DFT results

formula, space group, case, functional, result
tetragonal Ga2AlSb3 (gallium aluminum antimonide), "I-4m2, #119", "ε_[100] = +1.2%, uniaxial", r2SCAN, E(ε) − E(0) 1.087 meV per atom; longitudinal stress in uniaxial tension (+) or compression (−) 1.023 GPa
RbMgH2F, P4/mmm, +1.5% uniaxial strain along [110], SOGGA11, E(ε) − E(0) 0.322 meV per atom; longitudinal stress in uniaxial tension (+) or compression (−) 0.791 GPa
orthorhombic AlIn4PAs4, "Imm2, #44", "ε_[100] = +3%, uniaxial", r2SCAN+D4, E(ε) − E(0) 6.230 meV per atom; longitudinal stress in uniaxial tension (+) or compression (−) 2.489 GPa
cubic CdTe, -, "(110) biaxial strain, ε = +1%", LDA, E(ε) − E(0) 1.486 meV per atom; avg. in-plane stress (+ = tension) 0.708 GPa
MgCdPbZnSe4, I-4, -1% uniaxial strain along [110], vdW-DF2, E(ε) − E(0) 0.219 meV per atom; longitudinal stress in uniaxial tension (+) or compression (−) -0.210 GPa
trigonal InGaN2 (indium gallium nitride), "P3m1, #156", "ε_[0001] = -2%, uniaxial", r2SCAN, E(ε) − E(0) 4.760 meV per atom; longitudinal stress in uniaxial tension (+) or compression (−) -5.255 GPa
monoclinic AlGaB2P4, "Pm, #6", "(100) biaxial strain, ε = -1.6%", LDA, E(ε) − E(0) 7.121 meV per atom; avg. in-plane stress (+ = tension) -4.731 GPa
trigonal NaCsSeF6, "P312, #149", "+2% biaxial strain parallel to (0001), zero out-of-plane strain", LDA, E(ε) − E(0) 2.863 meV per atom; avg. in-plane stress (+ = tension) 1.176 GPa